DFT results

* 4H-carborundum (P6$_{3}$mc), (F$_{C}$ + Sc$_{Si}$) complex, lowest-energy configuration for each charge state: r²SCAN (remark: not checked against measurements) lowest principal value of the elastic dipole (positive if it expands the crystal) (charge +2, Fermi level at the valence band top) 7.2 eV, middle principal value of the elastic dipole (positive if it expands the crystal) (charge +2, Fermi level at the valence band top) 19.5 eV, highest principal value of the elastic dipole (positive if it expands the crystal) (charge +2, Fermi level at the valence band top) 20.8 eV
* gas-phase HBr activation by Ni(CO)$_{3}$ through oxidative addition to yield NiHBr(CO)$_{3}$: PW6B95-D3(BJ)//ωB97X-D3(BJ) (remark: the same calculation in ωB97M-V missed its lab check on transition metals' reaction enthalpies) reaction enthalpy at 298 K 2.9 kJ/mol
* AlEt3 adsorbed on bare wurtzite ZnO(10-10), not dissociated, surface concentration 0.75E14 cm-2: r2SCAN+rVV10 (remark: not checked against measurements; counts from the monomer, though the vapour can be largely dimers) adsorption energy (negative if bound) -2.96 eV
* TaB2 (P6/mmm), V migration by the vacancy mechanism, on Ta's site, paired with a vacancy of Ta: optB86b-vdW on r2SCAN geometries (remark: the same calculation in r2SCAN missed its lab check) activation energy of diffusion at a fixed vacancy concentration 5.56 eV
* w-aluminium nitride, K$_{Al}$ center, spin state with total moment 0 μB for defect charge +2 and 1 μB for defect charge +1: HISS (remark: the spin is unsure; may be a broken-symmetry spin state; such values missed their lab check) vertical emission energy if radiative (electron capture at charge +2) 4.62 eV, vertical photoionization energy (electron release from charge +1) 6.42 eV, vertical emission energy if radiative (hole capture at charge +1) 0.19 eV, vertical photoionization energy (hole release from charge +2) 2.00 eV
* amorphous In-Ga-Zn oxide (In:Ga:Zn = 1:4:1), Ga atom (bonded to 5 O at 1.91 to 2.02 Å), defect-free, quenched sample 5: LAK on r2SCAN geometries (remark: such values missed their lab check; a learned potential made the glass) quadrupole coupling C_Q of ⁷¹Ga 16.0 MHz
* CH$_{3}$ loss from Al(CH$_{3}$)$_{3}$* to give Al(CH$_{3}$)$_{2}$* and CH$_{3}$* on Ru(10$\bar{1}$5) with a pre-existing adlayer of 7.4 CH$_{3}$ per nm², lateral cell area: 1.35 nm²: harmonic transition-state theory on RPBE//rev-vdW-DF2 (remark: a bond is so stretched that an adsorbate may be little more than its pieces; the layer rearranges into a higher form than its reference, and a lower one may exist; an adsorbed state may be short-lived; may be too fast, as any rise to the separated fragments isn't counted; the reactant is unbound in this method, so this means little) log10 of the forward rate constant in s⁻¹ (200 °C) 11.7, log10 of the forward rate constant in s⁻¹ (300 °C) 11.9, log10 of the forward rate constant in s⁻¹ (400 °C) 12.0
* Mo (Im-3m), Ti-F pair (Ti on Mo's site and F off-centre on a vacant Mo site), 108-site supercell, 3.38 Å apart, on lattice sites 2.73 Å apart, sharing no host neighbours, F beside 5 Mo: RPBE on rescaled r2SCAN geometries (remark: the same calculation in r2SCAN missed its lab check on indium's pairs in Cu and Ag; may include binding to the vacancy beside F) binding energy (positive if they attract) -0.168 eV
* [Ce(C$_{3}$H$_{5}$O$_{3}$)(H$_{2}$O)$_{7}$]²⁺ in aqueous solution, tricapped trigonal prismatic, doublet, ligand bound by 1 alcohol OH and 1 carboxyl O, protonated at coordinated alcohol O; ligand, in any protonation state: L-lactate: ωB97M-V/SMD//B3LYP-D4 with no outer waters HOMO energy -8.986 eV, LUMO energy (may be a diffuse state) 0.276 eV, continuum solvation energy -991.3 kJ/mol, dipole moment (about the center of mass) 18.82 D
* a-SiO$_{2}$ terminated by OH at an areal density of 4.1 nm⁻², band of the N-C stretch of CH2 bonded to C and N (mixed with the N-C stretch of CH3 bonded to N; 2 modes per cell) at the reacting site after the step O-H* + O-Hf(NEtMe)3* → (O)2Hf(NEtMe)2* + HNEtMe (earlier: Hf(NEtMe)4 binds at O-H and loses NEtMe as HNEtMe), A$_{cell}$ = 1.5 nm²: rev-vdW-DF2 (remark: such values missed their lab check in r2SCAN+rVV10; one small patch, and a learned potential made the glass; the product may have lower forms) harmonic wavenumber (intensity-weighted mean) 1140 cm-1
* amorphous In-Ga-Zn oxide (In:Ga:Zn = 3:2:1), Ga atom (bonded to 4 O; 3.90 Å from the defect) at interstitial H (charge -1; as H on metal; nearest metals In at 1.8 Å, Ga at 1.9 Å, Ga at 2.3 Å, In at 2.6 Å and Ga at 3.7 Å): HSE06 on r2SCAN geometries (remark: such values missed their lab check; a learned potential made the glass; usually not the lowest form at this charge; includes a lasting rearrangement of the glass) quadrupole coupling C_Q of ⁷¹Ga 16.3 MHz
* bare m-HfO$_{2}$(001) surface, surface O atom (bonded to 2 Hf, and to Si of the adsorbate; level with the adsorbate-free surface's top heavy atom) beside reacted Si2H6 (split into H5Si2 (on Hf and O) and H (on Hf)), surface coverage 0.95 nm⁻²: r2SCAN ΔSCF on r2SCAN+rVV10 geometries (remark: its lab check passed, but had no case like this; the surface is metastable, as it has a lower form; other products may be lower) core-level O 1s binding energy (from the vacuum level of the adsorbate-free surface, calibrated to one measured line) 537.29 eV, core-level O 1s binding-energy shift (relative to the substrate's own line) 1.25 eV, initial-state part of the O 1s shift (relative to the substrate's own line) 0.69 eV, final-state (screening) part of the O 1s shift (relative to the substrate's own line) 0.56 eV
* SnSSe/ZrSe$_{2}$ van der Waals bilayer in AbC AbC stacking, upper SnSSe layer with Se facing ZrSe$_{2}$, S facing vacuum and Sn in between, bottom-up stacking notation, uppercase anions, strained into a commensurate 1×1 cell: rev-vdW-DF2 (remark: not checked against measurements) electrostatic potential step (vacuum above minus below) -338.4 mV, interlayer shear mode of rigid layers 17.1 cm-1, interlayer breathing mode of rigid layers 32.0 cm-1
* hexagonal molybdenum monophosphide (P$\bar{6}$m2), Ge$_{P}$ center, element-rich limits at μ$_{i}$ = μ$_{i}$(pure element) or where a vacancy formation energy reaches zero, other compounds neglected: RPBE on r2SCAN geometries (remark: not checked against measurements) solution energy (Mo-rich, Ge from bulk Ge) -0.02 eV, solution energy (P-rich, Ge from bulk Ge) 1.23 eV
* initially bare W(110), then modified (added F: 4.7 per nm²), recoil ejection of F from the surface, kick along the outward normal to the F atom, which has 3 F-W bonds to the surface and lies 0.12 Å below the highest atom, 0.85 nm² cell at 0 K: r2SCAN+rVV10 on r2SCAN geometries (remark: the same calculation in r2SCAN missed its lab check on differences between elements' cohesive energies) frozen-atom removal energy (to take neutral F far away with every atom frozen) 5.26 eV
* non-crystalline HfOF$_{2}$, ligand transfer F* + Sn(acac)2 → acac* + SnF(acac), which hands acac to a top Hf atom (originally bonded to 6 F), A = 1.39 nm² per surface cell: r2SCAN+rVV10 (remark: not checked against measurements; one site of one small amorphous model) adsorption energy before reaction (negative if bound) -1.33 eV, reaction energy (from the separated reactants to the separated products) -0.85 eV, reaction energy (from the separated reactants to the adsorbed products, before desorption) -1.78 eV, desorption energy of the gaseous product 0.93 eV
* Si0.5Ge0.5(100)-(2×1), with one H on each dimer atom, then modified (H replaced by Cl: 6.5 per nm²), recoil ejection of GeCl from the surface, kick along the outward normal to the group GeCl as a whole, which has 3 Ge-Si bonds to the surface and whose Ge lies 2.09 Å below the highest atom, 1.22 nm² cell at 0 K, one trajectory after a recoil of 7.902 eV: r2SCAN molecular dynamics largest displacement in the slab (as the GeCl comes clear) 1.38 Å
* diffusion of the substitutional S–Al-vacancy pair along the Σ3 (111)[1$\bar{1}$0] STGB of CsCl-type NiAl: RPBE (remark: not checked against measurements; the defect's lowest form includes an antisite, and might come apart) segregation energy from the same defect in bulk NiAl (negative if bound) -0.49 eV
* amorphous indium-gallium oxide (3:1 In:Ga), O atom (bonded to 4 In; 3.95 Å from the defect) at interstitial H (charge -1; as H on metal; nearest metals In at 1.8 Å, In at 1.9 Å, In at 3.0 Å, In at 3.1 Å and In at 3.1 Å): LAK on r2SCAN geometries (remark: such values missed their lab check; a learned potential made the glass; usually not the lowest form at this charge) quadrupole coupling C_Q of ¹⁷O -1.26 MHz
* short-circuited Pt(111)/wurtzite Al$_{0.67}$Sc$_{0.33}$N(0001)/Pt(111) capacitor, 8 cation planes thick, ordered alloy with zigzag chains of the rarer cation, fcc Pt strained to fit the film, abrupt single-domain model, polarized from bottom to top, with one added H atom in the layer of cation plane 2 from the bottom, one per 55 Å², neutral cell, planes counted from the interface that the polarization points away from: r2SCAN+rVV10 (remark: not checked against measurements) out-of-plane polar cation-anion offset in cation plane 1 0.35 Å, out-of-plane polar cation-anion offset in cation plane 2 0.52 Å, out-of-plane polar cation-anion offset in cation plane 3 0.54 Å, out-of-plane polar cation-anion offset in cation plane 4 0.53 Å, out-of-plane polar cation-anion offset in cation plane 5 0.53 Å, out-of-plane polar cation-anion offset in cation plane 6 0.53 Å
* AlH(CH$_{3}$)/Al-terminated θ-CuAl$_{2}$(001) with 2.2 dmap nm⁻² preadsorbed, 1.83 nm² cell, dmap: 1-dimethylamino-2-propoxide: rev-vdW-DF2 (remark: this method missed its lab check on clean surfaces; the surface itself rearranges; the clean surface's cell may differ in width) change in adsorption energy from the clean surface (positive if weaker) -0.03 eV
* A-lanthanum sesquioxide, Al$_{La}$ center, charge +1, C1 but nearly Cs symmetry, local vibrational mode: the 2nd highest of 4: HSE06 at r2SCAN's lattice (remark: its lab check passed, but had no case like this) harmonic wavenumber 673 cm-1
* bare Ta(110), ordered monolayer of the alkyne C14H26 (R-C≡CH → RCC* + ½ H2, R = dodecyl), 5.21 molecules per nm², 2 per cell: optB88-vdW on rev-vdW-DF2 geometries (remark: not checked against measurements; noisy by about 0.05 eV) work function of the uncoated surface 4.99 eV
* amorphous indium-gallium oxide (2:1 In:Ga), In atom (bonded to 6 O; 2.77 Å from the defect) at interstitial H (charge -1; as a hydroxyl; nearest metals In at 2.6 Å, In at 2.8 Å, In at 2.8 Å, In at 2.8 Å and Ga at 2.8 Å): HSE06 on r2SCAN geometries (remark: such values missed their lab check, which had only other elements; a learned potential made the glass; metals trap two of the electrons, and in HSE06 such forms are almost never as stable as charge +1; includes a lasting rearrangement of the glass) quadrupole coupling C_Q of ¹¹⁵In -74 MHz